Ba2Au3Ga [Pmm2] by PET-MAD-S 1.6 (machine-learned potential) → shear modulus (Hill average) 19.23 GPa, Young's modulus (Hill average) 51.17 GPa, Poisson's ratio (Hill average) 0.330, longitudinal speed of sound in a polycrystal 2.882 km/s, transverse speed of sound in a polycrystal 1.451 km/s, elastic Debye temperature 158.9 K